crystal & symmetry & functional & remark & energy of mixing from Ge2Sb2Se5 and Ge2Sb2S5 in the Cm structure [meV/atom] \\
\hline
Ge2Sb2Se3S2 & Cm & DFT-LDA & doubtful: the cell and its end members may not have kept one structure & 8.063 \\